DFT results

Q: What does r2SCAN+rVV10 give for a 6-atom Cu cluster on bare α-Al2O3(0001) (lowest heaped or upright form)?
A: The shortest Cu-Cu distance within the cluster is 2.27 Å, the shortest distance to a surface O atom is 1.93 Å, the net Bader charge on the cluster is 0.04 e, the net Hirshfeld spin moment on the cluster is 0.0 μB and the adhesion energy against the free cluster frozen in this shape (positive if bound) is 5.66 eV.

Task: estimate the DFT (r2SCAN) result for Al on Zn's site next to a vacancy of O in InGaZnO4 (P2/m) (with its cations ordered, on the O site with 2 Ga + 2 Zn neighbours at a mean 2.03 Å, net spin 1 μB at charge +2 and 0 μB at charge +1, in a metastable form at charge +2) (remark: one charge is never the lowest (negative U); the pair isn't bound at some charges; such energies were too low in their lab check).
Answer: vertical emission energy if radiative (electron capture at charge +2) 0.11 eV and vertical photoionization energy (hole release from charge +2) 1.68 eV